We ran DFT-r2SCAN on near-interface P vacancy in a pseudomorphic In₀.₅Ga₀.₅P/GaAs(001) heterostructure (in the In₀.₅Ga₀.₅P, 6.3 Å away from interface 1, site bonded to 2 gallium and 2 indium atoms) (remark: one site in one model; the same calculation in HSE06 missed its lab check) and found that its effective correlation energy U (charge 0) is 0.04 eV and its effective correlation energy U (charge -1) is 0.43 eV.
We ran HSE06 + one-dimensional multiphonon theory on Pt on Si's site next to interstitial F in diamond cubic Si (space group Fd-3m) (net spin 1 μB at charge 0 and 0 μB at charge -1, in a metastable form at charge -1) (remark: from an extrapolated curve; such values missed their lab check badly, and real capture can be far faster) and found that its direct multiphonon capture cross-section at 300 K (electron capture at charge 0) is 1.8e-15 cm², its direct multiphonon capture cross-section at 150 K (electron capture at charge 0) is 3.2e-15 cm², its direct multiphonon capture cross-section at 450 K (electron capture at charge 0) is 1.3e-15 cm², its direct multiphonon capture coefficient at 300 K (electron capture at charge 0) is 3.8e-08 cm³/s and its activation energy of the capture cross-section near 300 K (electron capture at charge 0) is -0.02 eV.
When a regular C-O bond near the interface of SiO2 on 4H-SiC(1-100) (0.4 Å into the amorphous SiO2 from interface 1, total charge 0, reaction: C-O + H2 → C-H + H-O) is calculated with DFT-HSE06 (remark: one path at one site in one model; may include a change elsewhere in the stack; not checked against measurements), the forward barrier is 2.54 eV, the reverse barrier is 4.16 eV and the reaction energy (final less initial state) is -1.61 eV.
We ran ωB97M-V/SMD//B3LYP-D4 on Si-Si bond cleavage in SiH(OSiH₃)₂-SiH₃ (a cluster model of the native oxide on silicon) by NH₂O⁻ in aqueous solution (3 added explicit waters, c(etchant) = 1 mol/L, along the associative path) (remark: this method missed its lab check) and found that its electronic energy of the product complex relative to the separated reactants is -195.2 kJ/mol.
When adsorbed NbCl₅ reacting with adsorbed H to give adsorbed NbCl₄ plus adsorbed HCl on the Si-terminated (101̄2) surface of NbSi₂ precovered with 9.8 H per nm² (slab area 1.53 × 10⁻¹⁴ cm² per cell) is calculated with harmonic transition-state theory on optB88-vdW//rev-vdW-DF2 (remark: the same calculation in rev-vdW-DF2 missed its lab check on clean surfaces' barriers; the surface itself rearranges; the layer rearranges into a higher form than its reference, and a lower one may exist; may be too fast, as any rise to the separated fragments isn't counted), the log10 of the forward rate constant in s⁻¹ (200 °C, per site at unit coverages) is -3.4, the log10 of the forward rate constant in s⁻¹ (300 °C, per site at unit coverages) is -0.4 and the log10 of the forward rate constant in s⁻¹ (400 °C, per site at unit coverages) is 1.7.
We ran r2SCAN+rVV10 on an N atom (in NH2; bonded to 2 H, and to Ge of the surface) of the adsorbed product of the step NH3 → NH2* + H* (NH3 dissociates at a bond to H) on bare Ge(100) slab with p(2×2) dimer buckling (0.78 nm⁻² coverage) (remark: the product may have lower forms) and found that its bond length N-H is 1.01 Å, its bond length N-Ge (to the surface) is 1.85 Å and its height above the adsorbate-free surface's top heavy atom is 1.2 Å.
We ran DFT (LDA) on hexagonal wurtzite Al₀.₆₇Sc₀.₃₃N with 8.33% anion-site As doping (single-domain, fully relaxed Al₃₂Sc₁₆N₄₄As₄ supercell, one special quasi-random structure) (remark: the same calculation in r2SCAN+rVV10 missed its lab check) and found that its piezoelectric constant d33 is 12.9 pm/V, its piezoelectric constant d31 is -4.9 pm/V, its piezoelectric constant d15 is -3.3 pm/V and its piezoelectric constant d33,f of a clamped film (along c) is 8.02 pm/V.
We ran DFT-r2SCAN on the Si–Mg complex (Si_In–Mg_In) in ZB InP (charge 0, Cs symmetry, local vibrational mode: the 9th highest of 12 found about its light atoms, in a phonon gap) (remark: its lab check passed, but had no case like this; further local modes may be missing) and found that its isotope shift of the harmonic wavenumber (³⁰Si in place of ²⁸Si at the defect's Si) is -1.5 cm-1 and its isotope shift of the harmonic wavenumber (²⁶Mg in place of ²⁴Mg at the defect's Mg) is -0.5 cm-1.